Calculations on ZrSn2O6 (P4_2/mnm, no. 136) with HSE06 hybrid DFT yield a theoretical least direct gap of 4.26 eV. With r2SCAN meta-GGA, we obtain for YAcS2 (R-3m) a volume of 24.6 Å³/atom.